Q: What does optB88-vdW//rev-vdW-DF2 give for the reaction Mo(C6H6)2* + O* → Mo(cyclo[CCHCHCHCHCH])(C6H6)* + OH* on Mo(110) precovered with 4.6 O per nm² (1.75 nm² cell) (remark: the same calculation in rev-vdW-DF2 missed its lab check on clean surfaces' barriers)?
A: The activation barrier from the separately adsorbed reactants is 1.59 eV.

Q: What does r²SCAN+rVV10 give for S on Sb's site in zinc-blende InSb in F-43m?
A: The Bader charge of the S atom (defect charge +1) is -0.97 e.

Task: estimate the r²SCAN+rVV10 result for one Li atom on free-standing pristine monolayer 1H-MoS2 (where it lands, in a periodic sheet of 81 atoms) (remark: the spin state depends on the k-mesh).
Answer: highest filled level relative to the vacuum (on the atom's side) -3.99 eV and lowest empty level relative to the vacuum (on the atom's side) -3.91 eV

Q: What does r²SCAN + Landauer transport give for Al substituting for Ni at the Σ3 (111)[1-10] symmetric tilt grain boundary in CsCl-type NiAl (solute coverage of 1.76 nm⁻²) (remark: this method missed its lab check on pure metals' clean boundaries; may not be converged)?
A: The specific resistance added to the clean boundary's is 0.068 fΩ m², the specific resistance is 0.768 fΩ m², the mean electron reflection probability is 45.3 % and the Landauer conductance per area is 0.5907 ×10¹⁵ S/m².

Q: What does optB88-vdW//rev-vdW-DF2 give for cubic nickel diphosphide (remark: not checked against measurements)?
A: The harmonic free energy of formation at 200 °C (from solid Ni and black phosphorus) is -0.361 eV/atom, the harmonic free energy of formation at 300 °C (from solid Ni and black phosphorus) is -0.356 eV/atom and the harmonic free energy of formation at 400 °C (from solid Ni and black phosphorus) is -0.351 eV/atom.

Task: estimate the PBEsol ΔSCF on HSE06 geometries result for an O atom (bonded to 2 Si at 1.61 to 1.68 Å with an angle of 152°; 3.5 Å from the defect's centre; at the interface) at a Si dangling bond (backed by three Si, a centre of the Pb family) (charge -1; 0.9 Å into the Si from the interface) in a stack of SiO2-covered Si(110) (model #2) (remark: atoms' shifts narrowly missed their lab check; one small model of the interface).
Answer: core-level O 1s binding-energy shift (relative to the same atom without the defect) -0.46 eV, initial-state part of the O 1s shift (relative to the same atom without the defect) -0.44 eV and final-state (screening) part of the O 1s shift (relative to the same atom without the defect) -0.02 eV

Q: What does RPBE + transition-state theory with a kT/h prefactor give for an O vacancy near the interface of SiO2 on a Si0.75Ge0.25(001) layer strained to the Si lattice (0.9 Å into the Si0.75Ge0.25 from interface 1, total charge 0, reaction: Si-Si + H2 → Si-H + H-Si) (remark: one path at one site in one model; the reactants have a lower arrangement; not checked against measurements)?
A: The log10 of the zero-point-corrected forward rate per second (at 125 °C) is -5.4 and the log10 of the zero-point-corrected forward rate per second (at 400 °C) is 2.3.

Q: What does scalar-relativistic PBE0 give for the Pd + Pb system (two neutral atoms in free space) (state: lowest found, energy reference: free atoms) (remark: not checked against measurements)?
A: The interaction energy (0.4 Å apart) is 8357.9 eV, the interaction energy (0.45 Å apart) is 5840.2 eV, the interaction energy (0.5 Å apart) is 4215.8 eV, the interaction energy (0.6 Å apart) is 2356.4 eV, the interaction energy (0.7 Å apart) is 1364.0 eV and the interaction energy (0.8 Å apart) is 808.7 eV.